Relaxed structures from a DFT study of these cases, among others:
- MoO2Cl2 adsorbed on a full inhibitor layer of CF3C2H4SH (bound by CF3C2H4SH → C3H4SF3* + ½ H2; 5.9 per nm²) on bare Mo(110)
- the reaction MoO2Cl2 → MoO2Cl* + Cl* at a full inhibitor layer of CF3C2H4SH (bound by CF3C2H4SH → C3H4SF3* + ½ H2; 5.9 per nm²) on bare Mo(110)
- the reaction MoO2Cl2 → MoO2Cl2* (between the inhibitors) at a full inhibitor layer of CF3C2H4SH (bound by CF3C2H4SH → C3H4SF3* + ½ H2; 5.9 per nm²) on bare Mo(110)
- the reaction [C3H4F3S]* + MoO2Cl2 → Cl* + [C3H4F3S]MoO2Cl at a full inhibitor layer of CF3C2H4SH (bound by CF3C2H4SH → C3H4SF3* + ½ H2; 5.9 per nm²) on bare Mo(110)
- the reaction MoO2Cl2 → MoOCl2* + O* at a full inhibitor layer of CF3C2H4SH (bound by CF3C2H4SH → C3H4SF3* + ½ H2; 5.9 per nm²) on bare Mo(110)
- MoO2Cl2 adsorbed on a full inhibitor layer of CF3C2H4SH (bound by CF3C2H4SH → C3H4SF3* + ½ H2; 5.9 per nm²), less one molecule per cell, on bare Mo(110)
- the reaction MoO2Cl2 → MoO2Cl* + Cl* at a full inhibitor layer of CF3C2H4SH (bound by CF3C2H4SH → C3H4SF3* + ½ H2; 5.9 per nm²), less one molecule per cell, on bare Mo(110)
- the reaction MoO2Cl2 → MoO2Cl2* (between the inhibitors) at a full inhibitor layer of CF3C2H4SH (bound by CF3C2H4SH → C3H4SF3* + ½ H2; 5.9 per nm²), less one molecule per cell, on bare Mo(110)

They can include metastable forms and reference structures, such as a clean host or a free molecule. Learned potentials proposed many of the starting structures, and made any amorphous part.

A slab (C27Cl2F27H36Mo89O2S9), relaxed in r2SCAN+rVV10 with the first 44 atoms held:
192
Lattice="12.9631 0 0 -6.1003 11.8623 0 0 0 30" pbc="T T F"
Mo 6.482 0 6
Mo 9.15 0.539 6
Mo 11.819 1.078 6
Mo 1.525 1.618 6
Mo 4.194 2.157 6
Mo 6.863 2.696 6
Mo 9.532 3.235 6
Mo -0.762 3.774 6
Mo 1.906 4.314 6
Mo 4.575 4.853 6
Mo 7.244 5.392 6
Mo -3.05 5.931 6
Mo -0.381 6.47 6
Mo 2.288 7.01 6
Mo 4.957 7.549 6
Mo 7.625 8.088 6
Mo -2.669 8.627 6
Mo 0 9.166 6
Mo 2.669 9.706 6
Mo 5.338 10.245 6
Mo -4.957 10.784 6
Mo -2.288 11.323 6
Mo 0 0 8.223
Mo 2.669 0.539 8.223
Mo 5.338 1.078 8.223
Mo 8.007 1.618 8.223
Mo 10.676 2.157 8.223
Mo 0.381 2.696 8.223
Mo 3.05 3.235 8.223
Mo 5.719 3.774 8.223
Mo 8.388 4.314 8.223
Mo -1.906 4.853 8.223
Mo 0.763 5.392 8.223
Mo 3.431 5.931 8.223
Mo 6.1 6.47 8.223
Mo 8.769 7.01 8.223
Mo -1.525 7.549 8.223
Mo 1.144 8.088 8.223
Mo 3.813 8.627 8.223
Mo 6.482 9.166 8.223
Mo -3.813 9.706 8.223
Mo -1.144 10.245 8.223
Mo 1.525 10.784 8.223
Mo 4.194 11.323 8.223
Mo 1.517 1.602 10.443
Mo 4.184 2.179 10.42
Mo 6.863 2.698 10.44
Mo 9.54 3.227 10.432
Mo 9.901 5.928 10.437
Mo -0.368 6.45 10.428
Mo 2.287 7.032 10.436
Mo 4.937 7.566 10.446
Mo 7.651 8.061 10.427
Mo -2.672 8.627 10.449
Mo -0.027 9.183 10.422
Mo -4.981 10.807 10.43
Mo 9.135 0.554 10.45
Mo 11.789 1.066 10.479
Mo -0.751 3.768 10.454
Mo 1.91 4.322 10.472
Mo 4.581 4.868 10.473
Mo 7.254 5.397 10.469
Mo 2.685 9.717 10.494
Mo 5.335 10.235 10.454
Mo -2.284 11.324 10.467
Mo 0.372 11.854 10.462
Mo -1.481 7.515 12.545
Mo -3.841 9.692 12.542
Mo 5.351 1.057 12.593
Mo 8.008 1.65 12.62
Mo 10.688 2.175 12.624
Mo 0.367 2.687 12.631
Mo 3.006 3.153 12.618
Mo 5.716 3.725 12.647
Mo 8.407 4.335 12.618
Mo -1.908 4.824 12.601
Mo 3.5 5.878 12.644
Mo 6.177 6.506 12.585
Mo 1.138 8.054 12.575
Mo 6.476 9.139 12.558
Mo 1.472 10.749 12.578
Mo 0.056 0.019 12.676
Mo 2.68 0.581 12.652
Mo 0.779 5.39 12.653
Mo 8.822 7.058 12.777
Mo 3.76 8.567 12.776
Mo -1.2 10.197 12.757
Mo 4.18 11.353 12.774
S 4.104 4.298 14.42
S 7.567 5.721 14.411
S -2.666 8.633 14.356
S 5.121 9.839 14.376
S -0.012 11.59 14.443
S 9.555 1.107 14.467
S -0.477 4.191 14.451
S 2.315 7.496 14.584
S -4.622 11.725 14.675
H 2.325 9.571 15.849
H 2.129 1.887 15.877
H 4.538 0.683 15.993
H 6.099 1.522 15.986
H 0.535 5.777 15.98
C 1.861 8.599 16.032
H 0.777 8.724 15.965
C 5.62 0.543 16.053
H 11.29 0.971 16.114
C 1.45 1.062 16.102
C 10.319 1.467 16.119
C 3.643 4.779 16.141
C -0.271 5.051 16.101
H 0.437 1.457 16.18
H 10.473 2.546 16.151
H 2.554 4.755 16.163
H -1.21 5.596 16.206
H 3.959 5.82 16.214
C -2.851 9.062 16.16
C 5.254 9.955 16.204
H -2.414 10.058 16.231
C 7.632 5.833 16.261
H 6.907 8.597 16.293
H -3.927 9.158 16.311
H 5.863 10.837 16.405
H 7.883 3.71 16.529
H 8.128 6.77 16.513
H 5.342 7.814 16.479
H 9.393 4.626 16.62
H 6.594 5.89 16.592
H 4.256 10.104 16.615
C 5.916 8.707 16.74
C 8.331 4.645 16.881
H -2.635 7.09 17.041
H -1.139 8.032 17.015
H 2.958 11.833 17.015
H 5.343 3.863 17.128
C -2.221 8.096 17.14
C 9.404 0.984 17.224
H -0.667 3.215 17.192
C 4.26 3.943 17.239
H 1.018 11.373 17.205
H 2.911 0.022 17.329
C 1.85 0.269 17.337
H 8.529 1.625 17.309
H 3.849 2.935 17.276
H 0.997 3.77 17.321
C -0.038 4.103 17.261
C 2.291 7.944 17.328
C -0.035 11.635 17.274
H 1.85 6.952 17.434
H 3.372 7.822 17.376
H -0.589 10.707 17.398
H -4.8 11.189 17.379
C 6.075 8.754 18.243
C 8.214 4.691 18.389
C 5.889 0.568 18.544
F 6.542 1.758 18.481
F 2.416 9.973 18.538
C 10.069 0.932 18.58
C 1.566 0.962 18.64
C 3.993 4.605 18.574
C -0.396 4.762 18.57
F -1.727 4.997 18.626
F 4.554 5.837 18.627
C -2.502 8.539 18.564
C 1.89 8.722 18.553
F 0.548 8.879 18.623
F 6.808 9.822 18.616
F 2.215 2.146 18.747
F 0.205 5.965 18.714
F 6.683 7.653 18.698
F 4.812 11.74 18.659
F 4.592 0.871 18.766
F 0.256 1.24 18.765
F 10.797 2.035 18.828
F 6.927 4.677 18.781
F 2.669 4.799 18.775
F -3.823 8.559 18.807
F -2.057 9.799 18.791
F 8.767 5.805 18.893
F 4.892 8.849 18.871
F 8.807 3.637 18.964
F -1.931 7.741 19.462
F 9.173 0.799 19.561
F 4.456 3.896 19.599
F -0.072 4.018 19.625
F 0.241 11.78 19.613
F 1.923 0.212 19.687
F 2.283 8.126 19.674
O 3.763 10.245 21.325
O 6.356 9.531 21.474
Cl 11.899 0.83 21.837
Mo 5.197 10.547 22.138
Cl 4.942 10.064 24.32

A slab (C27Cl2F27H36Mo89O2S9), relaxed in r2SCAN+rVV10 with the first 44 atoms held:
192
Lattice="12.9631 0 0 -6.1003 11.8623 0 0 0 30" pbc="T T F"
Mo 6.482 0 6
Mo 9.15 0.539 6
Mo 11.819 1.078 6
Mo 1.525 1.618 6
Mo 4.194 2.157 6
Mo 6.863 2.696 6
Mo 9.532 3.235 6
Mo -0.762 3.774 6
Mo 1.906 4.314 6
Mo 4.575 4.853 6
Mo 7.244 5.392 6
Mo -3.05 5.931 6
Mo -0.381 6.47 6
Mo 2.288 7.01 6
Mo 4.957 7.549 6
Mo 7.625 8.088 6
Mo -2.669 8.627 6
Mo 0 9.166 6
Mo 2.669 9.706 6
Mo 5.338 10.245 6
Mo -4.957 10.784 6
Mo -2.288 11.323 6
Mo 0 0 8.223
Mo 2.669 0.539 8.223
Mo 5.338 1.078 8.223
Mo 8.007 1.618 8.223
Mo 10.676 2.157 8.223
Mo 0.381 2.696 8.223
Mo 3.05 3.235 8.223
Mo 5.719 3.774 8.223
Mo 8.388 4.314 8.223
Mo -1.906 4.853 8.223
Mo 0.763 5.392 8.223
Mo 3.431 5.931 8.223
Mo 6.1 6.47 8.223
Mo 8.769 7.01 8.223
Mo -1.525 7.549 8.223
Mo 1.144 8.088 8.223
Mo 3.813 8.627 8.223
Mo 6.482 9.166 8.223
Mo -3.813 9.706 8.223
Mo -1.144 10.245 8.223
Mo 1.525 10.784 8.223
Mo 4.194 11.323 8.223
Mo 1.531 1.61 10.442
Mo 4.193 2.182 10.442
Mo 9.554 3.226 10.428
Mo 1.887 4.317 10.441
Mo 9.896 5.936 10.43
Mo -0.371 6.447 10.432
Mo 2.287 7.008 10.438
Mo 4.942 7.571 10.426
Mo 7.648 8.064 10.435
Mo -0.033 9.188 10.413
Mo -4.979 10.805 10.429
Mo 9.138 0.558 10.457
Mo 11.794 1.07 10.478
Mo 6.858 2.707 10.467
Mo -0.743 3.776 10.456
Mo 4.581 4.843 10.466
Mo 7.251 5.392 10.458
Mo -2.683 8.623 10.458
Mo 2.689 9.717 10.483
Mo 5.334 10.239 10.456
Mo -2.282 11.319 10.48
Mo 0.37 11.86 10.473
Mo 3.447 5.897 12.543
Mo 1.116 8.077 12.537
Mo 2.677 0.555 12.643
Mo 5.38 1.04 12.619
Mo 8.047 1.64 12.614
Mo 0.415 2.7 12.601
Mo 3.095 3.192 12.622
Mo 8.434 4.308 12.57
Mo -1.893 4.836 12.594
Mo 6.097 6.492 12.552
Mo -1.505 7.5 12.556
Mo 6.46 9.158 12.564
Mo -3.861 9.681 12.573
Mo 1.473 10.745 12.59
Mo 0.07 0.015 12.656
Mo 10.721 2.186 12.656
Mo 0.795 5.4 12.73
Mo 3.734 8.555 12.748
Mo -1.213 10.177 12.741
Mo 5.742 3.789 12.766
Mo 8.756 7.007 12.78
Mo 4.21 11.344 12.792
S -0.519 4.102 14.44
S 7.346 5.492 14.351
S 2.26 7.195 14.429
S -2.758 8.515 14.365
S 5.059 9.762 14.382
S -0.01 11.483 14.444
S 9.586 1.088 14.486
S -4.62 11.64 14.649
S 4.337 3.006 14.677
H 4.483 5.192 15.759
H 2.169 9.144 15.805
H 2.174 1.74 15.923
C 3.972 4.259 16.007
H 2.896 4.442 15.972
C 1.792 8.135 15.983
H 0.701 8.173 15.954
C 5.718 0.304 16.126
H 4.646 0.502 16.12
C 1.476 0.924 16.119
H 11.323 0.852 16.118
H 6.232 1.267 16.128
H 0.145 5.733 16.078
H 0.469 1.332 16.203
C 10.347 1.335 16.165
C -0.484 4.846 16.159
C 7.468 5.571 16.199
H 6.909 8.494 16.196
C -2.878 8.923 16.175
C 5.193 9.779 16.211
H 10.488 2.41 16.285
H -1.514 5.165 16.319
H -2.386 9.891 16.26
H 9.214 4.32 16.402
H 7.995 6.497 16.427
H 5.384 7.636 16.365
H -3.943 9.069 16.36
H 7.685 3.442 16.488
H 5.753 10.678 16.468
H 6.452 5.645 16.584
H 4.192 9.845 16.633
C 5.923 8.538 16.666
C 8.186 4.373 16.773
H -2.738 6.915 16.979
H -1.2 7.786 16.955
H 3.017 11.618 16.953
C -2.275 7.896 17.108
C 9.44 0.76 17.232
H -0.546 2.954 17.218
H 1.049 3.704 17.195
H 3.406 7.428 17.236
C 2.321 7.506 17.249
H 1.108 11.044 17.216
C 1.858 0.091 17.331
H 5.492 3.498 17.349
C 4.413 3.652 17.326
C -0.019 3.908 17.253
H -0.506 10.371 17.342
C 0.054 11.302 17.284
H -3.188 11.679 17.311
H 8.55 1.374 17.35
H 1.924 6.503 17.393
H -4.819 11.026 17.356
H 3.95 2.676 17.475
C 6.108 8.499 18.165
C 8.232 4.454 18.283
F 2.477 9.558 18.423
C 4.059 4.484 18.528
F 4.606 5.723 18.457
F 6.756 7.388 18.536
C 1.948 8.305 18.472
C 5.952 0.165 18.596
C 10.093 0.636 18.591
F 6.612 1.354 18.612
C -0.317 4.494 18.615
F 2.723 4.673 18.63
C -2.501 8.296 18.554
F 0.611 8.47 18.57
F 6.824 9.556 18.604
F 4.863 11.464 18.615
C 1.601 0.762 18.652
F 8.877 5.559 18.693
F 0.207 5.734 18.749
F 4.652 0.464 18.802
F 0.294 1.043 18.807
F 2.262 1.938 18.768
F 8.855 3.392 18.81
F 7.002 4.495 18.825
F -1.648 4.622 18.79
F -3.814 8.356 18.828
F 4.939 8.524 18.823
F -1.998 9.525 18.813
F 10.786 1.734 18.93
F -1.942 7.44 19.406
F 9.186 0.408 19.547
F 0.153 3.748 19.611
F 2.369 7.736 19.597
F 0.278 11.317 19.636
F 4.467 3.925 19.665
F -4.125 11.85 19.674
O -3.954 9.587 21.53
Cl 6.158 11.105 21.644
Cl 6.635 7.413 21.767
Mo 7.514 9.424 22.27
O 7.783 9.513 23.921

A slab (C27F27H36Mo88S9), relaxed in r2SCAN+rVV10 with the first 44 atoms held:
187
Lattice="12.9631 0 0 -6.1003 11.8623 0 0 0 27.5" pbc="T T F"
Mo 6.482 0 6
Mo 9.15 0.539 6
Mo 11.819 1.078 6
Mo 1.525 1.618 6
Mo 4.194 2.157 6
Mo 6.863 2.696 6
Mo 9.532 3.235 6
Mo -0.762 3.774 6
Mo 1.906 4.314 6
Mo 4.575 4.853 6
Mo 7.244 5.392 6
Mo -3.05 5.931 6
Mo -0.381 6.47 6
Mo 2.288 7.01 6
Mo 4.957 7.549 6
Mo 7.625 8.088 6
Mo -2.669 8.627 6
Mo 0 9.166 6
Mo 2.669 9.706 6
Mo 5.338 10.245 6
Mo -4.957 10.784 6
Mo -2.288 11.323 6
Mo 0 0 8.223
Mo 2.669 0.539 8.223
Mo 5.338 1.078 8.223
Mo 8.007 1.618 8.223
Mo 10.676 2.157 8.223
Mo 0.381 2.696 8.223
Mo 3.05 3.235 8.223
Mo 5.719 3.774 8.223
Mo 8.388 4.314 8.223
Mo -1.906 4.853 8.223
Mo 0.763 5.392 8.223
Mo 3.431 5.931 8.223
Mo 6.1 6.47 8.223
Mo 8.769 7.01 8.223
Mo -1.525 7.549 8.223
Mo 1.144 8.088 8.223
Mo 3.813 8.627 8.223
Mo 6.482 9.166 8.223
Mo -3.813 9.706 8.223
Mo -1.144 10.245 8.223
Mo 1.525 10.784 8.223
Mo 4.194 11.323 8.223
Mo 1.531 1.611 10.443
Mo 4.193 2.183 10.441
Mo 9.554 3.225 10.428
Mo 1.887 4.317 10.44
Mo 9.896 5.935 10.43
Mo -0.372 6.447 10.432
Mo 2.287 7.008 10.438
Mo 4.943 7.572 10.426
Mo 7.648 8.065 10.434
Mo -0.032 9.187 10.413
Mo -4.98 10.805 10.43
Mo 9.138 0.558 10.458
Mo 11.794 1.069 10.478
Mo 6.857 2.707 10.466
Mo -0.744 3.775 10.456
Mo 4.581 4.844 10.466
Mo 7.252 5.393 10.458
Mo -2.683 8.623 10.457
Mo 2.69 9.717 10.483
Mo 5.334 10.239 10.456
Mo -2.283 11.319 10.48
Mo 0.369 11.86 10.473
Mo 3.447 5.897 12.542
Mo 1.117 8.076 12.537
Mo 2.676 0.555 12.644
Mo 5.379 1.039 12.619
Mo 8.045 1.64 12.613
Mo 0.415 2.7 12.6
Mo 3.095 3.192 12.619
Mo 8.433 4.309 12.571
Mo -1.893 4.836 12.594
Mo 6.096 6.491 12.552
Mo -1.505 7.5 12.555
Mo 6.46 9.158 12.565
Mo -3.86 9.68 12.573
Mo 1.472 10.745 12.589
Mo 0.07 0.014 12.657
Mo 10.72 2.184 12.656
Mo 0.795 5.399 12.73
Mo 3.735 8.554 12.749
Mo -1.213 10.177 12.742
Mo 5.741 3.789 12.764
Mo 8.756 7.007 12.779
Mo 4.208 11.343 12.793
S -0.517 4.103 14.441
S 7.343 5.492 14.351
S 2.262 7.197 14.428
S -2.755 8.518 14.366
S 5.06 9.763 14.384
S -0.009 11.483 14.445
S 9.584 1.089 14.487
S 4.336 3.006 14.674
S -4.621 11.638 14.652
H 4.476 5.192 15.758
H 2.169 9.147 15.804
H 2.168 1.738 15.929
C 3.967 4.258 16.004
H 2.89 4.44 15.969
C 1.792 8.137 15.983
H 0.701 8.176 15.952
C 5.72 0.303 16.127
H 4.647 0.499 16.121
H 11.323 0.849 16.117
C 1.472 0.92 16.125
H 6.232 1.267 16.128
H 0.139 5.733 16.083
H 0.464 1.324 16.209
C 10.347 1.335 16.165
C -0.487 4.843 16.162
C 7.46 5.569 16.2
H 6.906 8.49 16.205
C -2.878 8.924 16.177
C 5.191 9.775 16.213
H 10.491 2.409 16.285
H -1.519 5.159 16.321
H -2.388 9.893 16.262
H 9.205 4.316 16.4
H 7.986 6.495 16.429
H 5.38 7.631 16.379
H -3.943 9.067 16.362
H 7.676 3.44 16.49
H 5.75 10.674 16.47
H 6.444 5.642 16.585
H 4.189 9.842 16.633
C 5.92 8.534 16.675
C 8.178 4.37 16.773
H -2.736 6.916 16.984
H -1.199 7.787 16.954
H 3.02 11.618 16.956
C -2.273 7.897 17.11
C 9.441 0.761 17.233
H -0.547 2.952 17.222
H 1.048 3.704 17.197
H 3.406 7.432 17.237
C 2.32 7.509 17.248
H 1.111 11.046 17.216
C 1.855 0.085 17.335
H 8.55 1.375 17.349
H 5.486 3.496 17.347
C 4.408 3.65 17.323
C -0.021 3.907 17.256
H -0.5 10.37 17.34
C 0.057 11.302 17.284
H -3.19 11.677 17.314
H 1.924 6.506 17.393
H -4.819 11.02 17.359
H 3.943 2.675 17.473
C 6.103 8.515 18.176
C 8.227 4.455 18.283
F 2.472 9.562 18.423
C 4.053 4.485 18.523
F 4.6 5.723 18.451
C 1.946 8.308 18.472
C 5.954 0.163 18.597
C 10.09 0.644 18.595
F 6.609 1.354 18.615
C -0.317 4.495 18.617
F 2.717 4.674 18.625
F 6.751 7.41 18.57
C -2.49 8.298 18.556
F 0.607 8.471 18.568
F 6.814 9.579 18.596
F 4.859 11.473 18.631
C 1.597 0.754 18.658
F 8.874 5.561 18.689
F 0.208 5.735 18.75
F 4.653 0.458 18.805
F 0.291 1.039 18.81
F 2.262 1.928 18.778
F 8.85 3.394 18.811
F 6.999 4.497 18.825
F -1.647 4.623 18.794
F -3.798 8.371 18.847
F 4.931 8.543 18.827
F -1.976 9.525 18.813
F 10.781 1.745 18.929
F -1.928 7.439 19.404
F 9.178 0.424 19.547
F 0.154 3.749 19.613
F 2.365 7.74 19.597
F 0.281 11.315 19.637
F 4.461 3.927 19.662
F -4.136 11.84 19.68

A slab (C27F27H36Mo88S9), relaxed in r2SCAN+rVV10 with the first 44 atoms held:
187
Lattice="12.9631 0 0 -6.1003 11.8623 0 0 0 27.5" pbc="T T F"
Mo 6.482 0 6
Mo 9.15 0.539 6
Mo 11.819 1.078 6
Mo 1.525 1.618 6
Mo 4.194 2.157 6
Mo 6.863 2.696 6
Mo 9.532 3.235 6
Mo -0.762 3.774 6
Mo 1.906 4.314 6
Mo 4.575 4.853 6
Mo 7.244 5.392 6
Mo -3.05 5.931 6
Mo -0.381 6.47 6
Mo 2.288 7.01 6
Mo 4.957 7.549 6
Mo 7.625 8.088 6
Mo -2.669 8.627 6
Mo 0 9.166 6
Mo 2.669 9.706 6
Mo 5.338 10.245 6
Mo -4.957 10.784 6
Mo -2.288 11.323 6
Mo 0 0 8.223
Mo 2.669 0.539 8.223
Mo 5.338 1.078 8.223
Mo 8.007 1.618 8.223
Mo 10.676 2.157 8.223
Mo 0.381 2.696 8.223
Mo 3.05 3.235 8.223
Mo 5.719 3.774 8.223
Mo 8.388 4.314 8.223
Mo -1.906 4.853 8.223
Mo 0.763 5.392 8.223
Mo 3.431 5.931 8.223
Mo 6.1 6.47 8.223
Mo 8.769 7.01 8.223
Mo -1.525 7.549 8.223
Mo 1.144 8.088 8.223
Mo 3.813 8.627 8.223
Mo 6.482 9.166 8.223
Mo -3.813 9.706 8.223
Mo -1.144 10.245 8.223
Mo 1.525 10.784 8.223
Mo 4.194 11.323 8.223
Mo 6.86 2.716 10.42
Mo 9.558 3.225 10.442
Mo 4.592 4.868 10.426
Mo 7.247 5.393 10.443
Mo 9.907 5.938 10.412
Mo 2.287 6.995 10.449
Mo 4.958 7.555 10.437
Mo -2.649 8.611 10.441
Mo 0.004 9.188 10.447
Mo 5.354 10.225 10.431
Mo -4.951 10.793 10.44
Mo 6.468 0.005 10.462
Mo 9.159 0.549 10.458
Mo 11.795 1.08 10.483
Mo 1.513 1.621 10.486
Mo 4.195 2.137 10.455
Mo -0.775 3.757 10.461
Mo 1.902 4.311 10.453
Mo -0.358 6.483 10.478
Mo 7.653 8.091 10.466
Mo 2.66 9.71 10.5
Mo -2.335 11.308 10.453
Mo 3.13 3.309 12.546
Mo 5.335 1.096 12.572
Mo 7.953 1.636 12.573
Mo 5.696 3.742 12.627
Mo 8.39 4.347 12.565
Mo -1.907 4.842 12.601
Mo 0.739 5.379 12.606
Mo 3.445 5.958 12.624
Mo 6.096 6.454 12.601
Mo 8.775 6.983 12.613
Mo -1.549 7.511 12.588
Mo 3.819 8.607 12.59
Mo 6.47 9.131 12.614
Mo -1.128 10.27 12.593
Mo 6.868 11.849 12.567
Mo 0.422 2.679 12.677
Mo 1.536 10.812 12.668
Mo 4.229 11.286 12.738
Mo 2.692 0.57 12.771
Mo 10.702 2.166 12.777
Mo 1.142 8.103 12.784
Mo -3.796 9.664 12.753
S 9.322 0.862 14.394
S 6.931 4.895 14.406
S -4.703 11.13 14.398
S 2.289 2.337 14.534
S -1.21 3.61 14.539
S 1.851 6.493 14.475
S -3.109 8.091 14.514
S 4.989 9.584 14.508
S 0.274 9.747 14.463
H 7.998 6.947 15.569
H 3.295 4.151 15.787
H -0.108 6.399 15.844
H 4.498 7.627 15.801
H 4.241 2.652 15.924
C 8.718 7.673 15.945
C 3.237 3.079 15.983
H 6.834 3.134 16.023
H 9.867 3.394 16.017
C 0.928 6.119 16.05
C 4.355 8.689 16.016
H 0.646 11.519 15.978
C 7.103 4.187 16.118
H 8.171 8.596 16.134
H 3.283 8.889 16.064
C 9.64 0.389 16.157
C 10.841 3.855 16.167
H -2.238 4.936 16.23
H 0.989 5.038 16.179
C 0.486 10.457 16.158
H 3.352 11.18 16.173
C -4.325 11.281 16.197
H 2.672 0.033 16.261
H 10.71 0.554 16.284
H 8.171 4.26 16.323
H -1.608 10.73 16.548
H 0.485 1.085 16.581
H 1.379 10.027 16.613
H -4.094 10.291 16.576
H 6.538 11.391 16.641
C 0.595 0.05 16.907
H 7.747 0.999 17.033
H 1.51 7.948 17.037
C -0.754 10.223 16.998
H 5.245 4.698 17.107
H 6.442 5.986 17.116
H -2.419 7.344 17.088
H -0.992 9.161 17.074
C 8.816 1.096 17.21
C 6.31 4.906 17.184
C 1.526 6.873 17.219
C -3.493 7.164 17.166
H 6.159 8.952 17.177
H 9.04 2.154 17.285
C 2.522 2.749 17.276
H 1.496 3.113 17.257
C -1.353 3.305 17.35
H -0.326 3.664 17.312
H 9.332 6.096 17.299
C 5.088 9.133 17.267
H 2.493 1.675 17.425
H 11.638 2.217 17.351
H 2.558 6.573 17.394
H 4.939 10.194 17.467
C 0.725 0.011 18.423
F 5.992 0.16 18.393
F -0.499 7.147 18.388
F 4.78 7.067 18.381
C -3.953 7.828 18.436
F -3.664 9.151 18.413
C -0.571 10.747 18.405
C 3.157 3.29 18.527
F 3.361 4.629 18.456
C 0.755 6.635 18.493
C 4.617 8.406 18.504
F 2.676 11.02 18.539
C 9.107 0.466 18.555
C 6.79 4.49 18.559
F 7.667 7.738 18.589
F 4.355 2.719 18.744
F 6.934 3.151 18.653
C -1.876 3.733 18.708
F 0.627 5.314 18.744
F 3.307 8.604 18.729
F 2.008 0.059 18.83
F 10.434 0.507 18.839
F 8.01 5.016 18.816
F -2.053 5.065 18.774
F 7.058 10.752 18.935
F 0.096 1.051 18.993
F 9.894 3.183 18.999
F 0.309 10.003 19.092
F -1.713 10.759 19.094
F 5.981 4.886 19.539
F -3.384 7.319 19.523
F 8.455 1.032 19.56
F 2.394 3.06 19.598
F 1.312 7.186 19.565
F 5.274 8.793 19.597
F -1.033 3.383 19.682
